Computed values

When C8H6I4 in P-1 is calculated with DD-r2SCANH, the calculated VBM–CBM gap is 4.21 eV.
We ran HSE06 on TaYN2O in Pmc21 (at p = 5 GPa) and found that its maximum first-shell N–neighbour separation r_max is 2.074 angstrom and its volume change is -2.732 %.
We ran PBEsol on Hf5Os4Co in P4/mmm (+1.5% biaxial strain in the (001) plane) and found that its cell volume per atom is 16.8 Å³/atom.
We ran SevenNet-l3i5 (machine-learned potential) on Ni3CoSi4 in Pmc21 (-4.5% (001) biaxial strain) and found that its strain energy is 24.49 meV/atom and its average of the two in-plane principal stresses (tension taken as positive) is -7.080 GPa.
When Mn2AlB2 MAB phase in Cmmm (-2% uniaxial strain along [001]) is calculated with CHGNet 0.3.0 (machine-learned potential), the strain energy is 1.231 meV/atom and the uniaxial stress σ (positive in tension) is -2.271 GPa.
When Pd3MgNb6 in Amm2 is calculated with PBEsol, the density of states within about 0.2 eV of the Fermi energy is 0.793 states/eV per atom, the Hill-averaged shear modulus G_H is 57.21 GPa, the Young's modulus E in the Hill approximation is 154.3 GPa, the polycrystalline Poisson's ratio ν (Hill average) is 0.349, the polycrystalline longitudinal sound velocity is 5.239 km/s and the aggregate shear-wave velocity V_S is 2.526 km/s.
We ran r2SCAN on Sr2ZrBiO6 in P21/c (+1.5% uniaxial strain along [010]) and found that its density of states within about 0.4 eV of the Fermi energy is 0.206 states/eV per atom, its strain energy is 1.638 meV/atom and its uniaxial stress σ (positive in tension) is 2.537 GPa.
When C16H10ZnN4O2 in P-1 (at p = 4 GPa) is calculated with rVV10, the cell volume per atom is 8.6 Å³/atom.
When Pd2Te3 in R-3m is calculated with rVV10, the bulk modulus B is 64 GPa.
We ran PBEsol on NbLa2LiO6 in P21/c (-2.4% (001) biaxial strain) and found that its cell volume per atom is 12.4 Å³/atom.
When ZrTiPd2Si2 in P-4m2 is calculated with WC (remark: doubtful), the conduction-band effective mass is 0.83 m0.
We ran PBEsol on Ti5NbC2As2 in Amm2 and found that its cell volume per atom is 13.5 Å³/atom.